Computed values

Compound	Symmetry	Theory	N(E_F) [per eV per atom]
monoclinic BaNiIn	P2₁/m	r2SCAN+rVV10	0.64
tetragonal V₂Pd₉Sn	P4/mmm	r2SCAN	0.39
Sc3SnTe2	C2/m	r2SCAN+rVV10	0.38
Y6CuSe3S2	C2/m	r2SCAN	0.35
orthorhombic CaAuGa₄	Cmcm	r2SCAN	0.22
tetragonal La₂AgGa₃Al₄	P4̄m2	r2SCAN	0.23
BaNiIrAs2	I-4m2	r2SCAN	0.63
monoclinic VAsO₂	C2/m	r2SCAN+U	0.24
trigonal Sc₂CuAgSn₂	P3m1	r2SCAN	0.16
orthorhombic CaCo₂GeC	Cmcm	r2SCAN	0.45
Au4Ga2Sn	Cmmm	r2SCAN	0.35
hexagonal Zr₃RhPt₂Al₃	P6̄2m	r2SCAN	0.48
orthorhombic Zr₂BC	Cmcm	r2SCAN	0.33
Sc2Rh3Ga2	C2/m	r2SCAN	0.38
HfNiRhAu	Pmmm	r2SCAN	0.14
hexagonal Zr₅Ge₃N	P6₃/mcm	r2SCAN	0.39
Ag4Al7	C2/m	r2SCAN	0.30
rhombohedral Sc₂Cu₅Zn₁₂	R3̄m	r2SCAN	0.38
VGe	Cmcm	r2SCAN	0.42
monoclinic Ni₃InSn₅	C2/m	r2SCAN	0.28
tetragonal Ti₅IrZn₂	I4/mmm	r2SCAN	0.62
tetragonal La₂MgCoSn	P4/mmm	r2SCAN	0.41
cubic TiNbMoAl	F4̄3m	r2SCAN	0.13
monoclinic Cs₃Ga₂S₄	C2/c	r2SCAN+rVV10	0.18